Calculated properties

compound; symmetry; system; functional; remark; result; experiment
MoB4 (molybdenum boride); Immm, orthorhombic; neutral boron vacancy, 40-atom host supercell, B-rich regime; PET-OMat-S (machine-learned potential); -; defect formation enthalpy ΔH_f 2.24 eV; -
ordered Mg0.8Zn0.2O; C2/m, monoclinic; neutral oxygen vacancy (next to 5 Mg and 1 Zn), pure-element reservoirs, 30-atom supercell; LDA; doubtful: it includes the strain energy of another functional's geometry; defect formation enthalpy ΔH_f 6.48 eV; -
chalcopyrite ZnSiP2; I-42d, tetragonal; (110) face, film thickness 7.6 Å; PBEsol; -; calculated lowest direct band-gap energy E_dir 1.039 eV; bulk ZnSiP2 (I-42d): smallest direct gap = 2.96 eV (300 K, electroreflectance)
PtTe (platinum telluride); R-3m, rhombohedral; palladium substitutional on platinum, 1/14 substitution; PBE+D3(BJ); -; substitution energy 0.12 eV; -
AlScO3 (aluminum scandium oxide); P3m1, trigonal; freestanding sheet, 1-layer slab; PBE+D3(BJ); doubtful; EA 6.54 eV; -
ordered ZrAs1.5P0.5; Pm, monoclinic; neutral arsenic vacancy (site 5 of 6), pure-element reservoirs, 24-atom supercell; r2SCAN; doubtful: it includes the strain energy of another functional's geometry; defect formation enthalpy ΔH_f 2.50 eV; -
2H-MoS2; -; scandium substitutional on molybdenum, +0.75% biaxial strain in the (0001) plane, 1/8 doping; PBE+D3(BJ); -; "calculated maximum bandgap in the neighbourhood of the Fermi energy 0.421 eV; calculated HOMO-LUMO gap 0.000 eV"; -
TaVO5 (tantalum vanadium oxide); P21/m, monoclinic; (010) face, film thickness 7.5 Å; PBE; -; calculated lowest direct band-gap energy E_dir 1.800 eV; -
GeSb2S4; R3m, rhombohedral; neutral sulfur vacancy (site 4 of 4), pure-element reservoirs, 28-atom supercell; LDA; doubtful: it includes the strain energy of another functional's geometry; defect formation enthalpy ΔH_f 1.82 eV; -
ordered CdS0.5Se0.5; P3m1, trigonal; neutral sulfur vacancy, supercell of 36 atoms; PBEsol; -; "mean outward relaxation of the nearest neighbours around the defect -0.327 angstrom; max. displacement of host atoms 0.879 angstrom"; -
ScSbSeTe2; R3m; sheet, 3 layers; PBE+D3(BJ); -; "average nearest-neighbor distance 2.873 angstrom; height difference Δz between the highest and lowest atoms 26.60 angstrom; average interlayer spacing 9.832 angstrom"; -
TaNbC (tantalum niobium carbide); -; (11-20) surface slab, thickness of about 9 Å, with substitution of the outermost Ta by V; PBEsol; -; "average nearest-neighbor distance 2.090 angstrom; height difference Δz between the highest and lowest atoms 7.619 angstrom; distance from a substituted site to the nearest host atom in the film 1.974 angstrom"; -
MoN (molybdenum nitride); P63/mmc, hexagonal; (11-20) face, film thickness 5.7 Å; PBEsol; -; calculated electronic band gap 0.00 eV; bulk MoN (phase not stated): band gap = 0 eV (a metal, no gap)
NiLaBN; P4/nmm, tetragonal; (100) face, film thickness 3.8 Å; r2SCAN; -; WF 2.68 eV; -
Al2B2PN3; P-6m2, hexagonal; -; r2SCAN; doubtful: it includes the strain energy of another functional's geometry; mixing energy relative to AlBN2 and AlBP2 in the P-6m2 structure 1243 meV/atom; -
ordered Mg0.5Cd0.5O; P4/mmm, tetragonal; -; revTPSS; -; volume per atom 11.8 A^3/atom; -